- Pb$_3$SnO$_6$ [R$\bar{3}$]: HSE06 hybrid DFT computed band gap 1.73 eV
- Rh$_6$NiPt [Cmmm]: DFT (PBEsol) (remark: doubtful: it relaxed to a cell whose proportions differ from the given one's by over 8%) formation energy 0.01 eV per atom
- La$_5$Pd$_2$Au [I4/mcm], neutral gold monovacancy (V$_{\mathrm{Au}}$), 32-atom supercell, referenced to the pure elements: r2SCAN meta-GGA formation energy 2.32 eV
- Nb2MoVS8 [Pmm2], neutral Mo-on-Nb antisite (site 1 of 2), 24-atom cell, from the pure elements: rVV10 formation energy 0.57 eV
- MgRuAs [P$\bar{6}$2m], (10$\bar{1}$0) facet, 17.3 Å thick film: rMS-RPBEl (remark: doubtful: it includes the strain energy of another functional's geometry) surface energy 1.37 J/m²
- BaScCuS$_3$ [Cmcm], phosphorus-for-sulfur substitution (P$_{\mathrm{S}}$) (6-fold site), 1 in every 18 substituted: r2SCAN meta-GGA lattice constant a 3.890 Å, lattice constant b 13.49 Å, lattice constant c 9.824 Å, mean distance from the doped site to its nearest neighbour 2.254 Å, change in volume per atom 0.272 %
- Hf5Mo5Ge6 [P321], neutral Mo-on-Hf antisite (8-fold site), 32-atom cell, from the pure elements: r2SCAN+SOC formation energy 1.05 eV
- ZrTi2Sn2S10 [P3m1], neutral Li interstitial, 45-atom cell: HSE06+D3(BJ) computed gap between filled and empty levels 0.000 eV
- Mg$_{15}$Rh$_3$Cu$_2$Hg [C2/m]: HSE06 hybrid DFT computed band gap 0.00 eV
- Bi3InSb2Te9, Hf substituting for Sb (site 2 of 2) in a sheet, 1 in 4: HSE06 hybrid DFT computed widest gap near the Fermi level 0.560 eV, computed gap between filled and empty levels 0.000 eV
- In2AlP2As [P3m1], Zn substituting for In (site 1 of 4), 1 in 16: r2SCAN meta-GGA computed widest gap near the Fermi level 1.014 eV, computed gap between filled and empty levels 0.000 eV
- RuPtNi$_2$ [P4/mmm], (110) facet, 7.4 Å thick film: HSE06 hybrid DFT density of states within about 0.2 eV of the Fermi level 0.820 states/eV per atom